First-principles data

| crystal | space group | system | functional | remark | result | expt. |
|---|---|---|---|---|---|---|
| SnRuSr2O6 | Fm-3m, cubic | - | r2SCAN | - | near-Fermi-level density of states (DOS, window half-width ≈ 0.2 eV) 0.427 states/eV per atom; degree of spin polarisation around EF -99.11 %; maximum atom-resolved spin moment 1.421 μ_B | - |
| MnRuCo2Si2 | P-3m1 | - | PBE | - | near-Fermi-level density of states (DOS, window half-width ≈ 0.2 eV) 0.399 states/eV per atom; degree of spin polarisation around EF 87.32 %; maximum atom-resolved spin moment 2.951 μ_B | - |
| Re3Nb | Cmmm, orthorhombic | - | TPSS | - | near-Fermi-level density of states (DOS, window half-width ≈ 0.2 eV) 0.942 states/eV per atom; average band velocity magnitude at EF 5.382 10⁵ m/s | - |
| ordered TaAs0.5P0.5 | Imm2, orthorhombic | under +1.5% shear between [010] and [100] | PBE | - | near-Fermi-level density of states (DOS, window half-width ≈ 0.2 eV) 0.139 states/eV per atom; strain-induced change in total energy 2.191 meV atom⁻¹; tangential stress 2.797 GPa | - |
| PdBa2O3 | Immm, orthorhombic | - | PBEsol | - | near-Fermi-level density of states (DOS, window half-width ≈ 0.2 eV) 0.155 states/eV per atom | - |
| InC | Fm-3m | on the lattice of InN | SCAN | - | near-Fermi-level density of states (DOS, window half-width ≈ 0.2 eV) 0.468 states/eV per atom; average band velocity magnitude at EF 8.496 10⁵ m/s | - |
| Cu2AgPt | P2, monoclinic | - | PW91 | - | near-Fermi-level density of states (DOS, window half-width ≈ 0.2 eV) 0.366 states/eV per atom | - |
| ordered In0.75Ga0.25Bi | Pmm2, orthorhombic | -2.4% (100) biaxial strain | PBEsol | - | near-Fermi-level density of states (DOS, window half-width ≈ 0.2 eV) 0.319 states/eV per atom; strain-induced change in total energy 4.174 meV atom⁻¹; average in-plane normal stress (+ tensile, − compressive) -0.986 GPa | - |
| Nb3W2 | Fmmm, orthorhombic | - | PBE | - | near-Fermi-level density of states (DOS, window half-width ≈ 0.2 eV) 0.826 states/eV per atom | - |
| InAlNSb | P3m1 | -2% uniaxial strain along [0001] | LDA | - | near-Fermi-level density of states (DOS, window half-width ≈ 0.2 eV) 0.207 states/eV per atom; stress along the uniaxial loading direction (positive for tension) -2.587 GPa | - |
| VTa2N3 | P-6, hexagonal | - | LAK | - | near-Fermi-level density of states (DOS, window half-width ≈ 0.2 eV) 0.156 states/eV per atom | - |
| MnSe | P63/mmc, hexagonal | - | PBEsol | not the ground state | near-Fermi-level density of states (DOS, window half-width ≈ 0.2 eV) 0.747 states/eV per atom; average band velocity magnitude at EF 3.902 10⁵ m/s; degree of spin polarisation around EF -4.87 %; maximum atom-resolved spin moment 3.652 μ_B | - |
| Sn2C | Imma, orthorhombic | - | PBE | - | near-Fermi-level density of states (DOS, window half-width ≈ 0.2 eV) 0.412 states/eV per atom | - |
| BiSn | Fm-3m, cubic | - | SCAN | - | near-Fermi-level density of states (DOS, window half-width ≈ 0.2 eV) 0.525 states/eV per atom | - |
| WP2 | C2/m, monoclinic | - | r2SCAN | - | near-Fermi-level density of states (DOS, window half-width ≈ 0.2 eV) 0.269 states/eV per atom | - |
| Zn2La | P6/mmm, hexagonal | - | PW91 | - | near-Fermi-level density of states (DOS, window half-width ≈ 0.2 eV) 0.827 states/eV per atom; average band velocity magnitude at EF 4.006 10⁵ m/s | - |
| TiNbSi2 | Cmmm, orthorhombic | - | PBE | - | near-Fermi-level density of states (DOS, window half-width ≈ 0.2 eV) 0.518 states/eV per atom | - |
| hexagonal NiSb | - | - | PBEsol | - | near-Fermi-level density of states (DOS, window half-width ≈ 0.2 eV) 0.513 states/eV per atom; average band velocity magnitude at EF 6.595 10⁵ m/s; directionally averaged bare plasma frequency 6.374 eV; ab-plane unscreened plasma frequency 6.567 eV; intraband plasma energy for polarisation parallel to the c axis 5.968 eV; direction-averaged ρλ 9.739 10⁻¹⁶ Ω m² | - |
| CdI2-type FeBr2 | P-3m1, trigonal | - | rev-vdW-DF2 | - | near-Fermi-level density of states (DOS, window half-width ≈ 0.2 eV) 0.941 states/eV per atom; average band velocity magnitude at EF 1.236 10⁵ m/s; degree of spin polarisation around EF -100 %; maximum atom-resolved spin moment 3.452 μ_B | ordered moment 4.4 μB (CdI2 type, for Fe, extrapolated to 0 K) |
| CoIrSi4 | R-3m, rhombohedral | at p = 2 GPa | r2SCAN | - | near-Fermi-level density of states (DOS, window half-width ≈ 0.2 eV) 0.292 states/eV per atom | - |
| Si4C3Ge | Amm2, orthorhombic | - | rev-vdW-DF2 | - | near-Fermi-level density of states (DOS, window half-width ≈ 0.2 eV) 0.098 states/eV per atom | - |
| GaCo4Ge3 | R3, rhombohedral | +2% (11-20) biaxial strain | LDA | - | near-Fermi-level density of states (DOS, window half-width ≈ 0.2 eV) 0.859 states/eV per atom; degree of spin polarisation around EF -26.14 %; maximum atom-resolved spin moment 0.188 μ_B | - |
| InCd2SbO2 | I4/mmm, tetragonal | at p = 5 GPa | WC | - | near-Fermi-level density of states (DOS, window half-width ≈ 0.2 eV) 0.119 states/eV per atom | - |
| AlCoRuTa | P4mm, tetragonal | at p = 4 GPa | PBEsol | - | near-Fermi-level density of states (DOS, window half-width ≈ 0.2 eV) 0.569 states/eV per atom; average band velocity magnitude at EF 3.349 10⁵ m/s | - |
| AgCu5Sn2 | Pmm2 | +1.6% biaxial strain in the (001) plane | LDA | - | near-Fermi-level density of states (DOS, window half-width ≈ 0.2 eV) 0.250 states/eV per atom | - |
| AlAuCa6 | C2/m, monoclinic | - | r²SCAN+rVV10 | - | near-Fermi-level density of states (DOS, window half-width ≈ 0.2 eV) 0.942 states/eV per atom | - |
| SnPdSb2 | R3m, rhombohedral | - | PBEsol | - | near-Fermi-level density of states (DOS, window half-width ≈ 0.2 eV) 0.416 states/eV per atom; average band velocity magnitude at EF 7.047 10⁵ m/s | - |
| Nb5VN3 | Cm | +1.5% biaxial strain in the (001) plane | PBE | - | near-Fermi-level density of states (DOS, window half-width ≈ 0.2 eV) 0.475 states/eV per atom; strain-induced change in total energy 7.500 meV atom⁻¹; average in-plane normal stress (+ tensile, − compressive) 6.093 GPa | - |
| Ga3B2P3Sb2 | R3m, rhombohedral | at p = 2 GPa | r2SCAN | doubtful: the k-mesh, or the interpolation on it, may be too coarse | near-Fermi-level density of states (DOS, window half-width ≈ 0.2 eV) 0.102 states/eV per atom | - |
| NbFeCaSrO6 | F-43m, cubic | - | PW91 | - | near-Fermi-level density of states (DOS, window half-width ≈ 0.2 eV) 0.377 states/eV per atom; degree of spin polarisation around EF -100 %; maximum atom-resolved spin moment 0.917 μ_B | - |
| InAuPd2 | Fm-3m, cubic | - | LAK | - | near-Fermi-level density of states (DOS, window half-width ≈ 0.2 eV) 0.380 states/eV per atom; average band velocity magnitude at EF 9.250 10⁵ m/s | - |
| WTiCP | P-6m2, hexagonal | +1% [0001] uniaxial strain | optB86b-vdW | - | near-Fermi-level density of states (DOS, window half-width ≈ 0.2 eV) 0.405 states/eV per atom; strain-induced change in total energy 0.963 meV atom⁻¹; stress along the uniaxial loading direction (positive for tension) 2.503 GPa | - |